Calculated properties

Q: What does rVV10 give for C4H4N2O3 (P-1) (at 1.5 GPa)?
A: The CBM effective mass is 2.10 m_e.

Q: What does PBEsol+D3(BJ) give for C4H5Br3O3 (P-1) (under an applied pressure of 6 GPa)?
A: The calculated electronic band gap is 3.05 eV.

Q: What does rev-vdW-DF2 give for SbSeBr (P6_3mc)?
A: The single-crystal elastic constant C33 is 28.32 GPa, the single-crystal elastic constant C44 is 10.27 GPa and the Poisson's ratio νH in the Hill approximation is 0.268.

Q: What does PET-OMat-S (machine-learned potential) give for the Y-Co-Li compound Y5CoLi4 (P4/mmm)?
A: The V/N is 24.1 Å^3/atom.

Task: estimate the GLLB-SC result for C7H3IN4 (P2_1) (remark: doubtful).
Answer: CBM effective mass 7.50 m_e

Task: estimate the DFT (r2SCAN) result for Zr3InN2 (zirconium indium nitride) (P6_3/mmc) (under an applied pressure of 4 GPa).
Answer: V/N 15.3 Å^3/atom

Q: What does MACE-MPA-0 (machine-learned potential) give for the Hf-Zr-Ag compound HfZrAg (I4mm)?
A: The V/N is 21.1 Å^3/atom.

Q: What does DFT (r2SCAN) give for SnZnGePAs (P1) ((001)-plane biaxial strain: -1%) (remark: doubtful: the gap is so narrow that the bands may be crossed or inverted)?
A: The calculated electronic band gap is 0.13 eV.